Computed values

optB88-vdW//r²SCAN+rVV10 gives (1-ethyl-1,4-cyclohexadiene)(ethylbenzene)ruthenium adsorbed on amorphous Si3N4 with 4.3 NH2 and 4.3 NH per nm² (1.16 nm² cell) (remark: not checked against measurements; crowded by its periodic images; one patch of a glass that a learned potential made; the slab has a lower form) a molecular adsorption energy (negative if bound) of -1.17 eV.

r²SCAN+rVV10 gives bis(diethylamino)silane adsorbed on a full inhibitor layer of butanethiol (bound by BuSH → C4H9* + S* + ½ H2; 2.7 per nm²), less one molecule per cell, on bare W(110) (1.48 nm² cell) (remark: not checked against measurements) a molecular adsorption energy (negative if bound) of -3.09 eV.

r²SCAN+rVV10 gives MoOCl4 adsorbed on chlorinated monoclinic HfO2(-111), with 2.3 terminal Cl and 6.9 bridging Cl per nm² (1.31 nm² cell) (remark: not checked against measurements; includes the strain of a crowded layer) a molecular adsorption energy (negative if bound) of -0.62 eV.

rev-vdW-DF2//r²SCAN+rVV10 gives (cyclopentadienyl)tris(dimethylamido)hafnium adsorbed on a full inhibitor layer of butanethiol (bound by BuSH → C4H9S* + ½ H2; 5.7 per nm²), less one molecule per cell, on bare Ru(0001) (1.57 nm² cell) (remark: not checked against measurements) a molecular adsorption energy (negative if bound) of -0.60 eV.

optB88-vdW//r²SCAN+rVV10 gives (1,3-cyclohexadiene)(p-cymene)ruthenium adsorbed on a full inhibitor layer of bis(dimethylamino)dimethylsilane (bound by SiMe2(NMe2)2 + H* → SiC4H12N* + C2H7N; 2.1 per nm²) on amorphous SiO2 surface with an OH density of 4.1 nm⁻² (1.45 nm² supercell) (remark: not checked against measurements; one patch of a glass that a learned potential made; the slab has a lower form) a molecular adsorption energy (negative if bound) of -1.17 eV.

rev-vdW-DF2//r²SCAN+rVV10 predicts that bis(tert-butylimido)bis(dimethylamido)molybdenum adsorbed on amorphous Al2O3 with 7.2 OH per nm² (2.22 nm² cell) (remark: not checked against measurements; includes a surface proton's move; one patch of a glass that a learned potential made; the slab has a lower form) has a molecular adsorption energy (negative if bound) of -1.32 eV.

r²SCAN+rVV10 predicts that (dimethylamino)trimethylsilane adsorbed on bare TiN(100) (1.16 nm² cell) (remark: not checked against measurements) has a molecular adsorption energy (negative if bound) of -1.21 eV.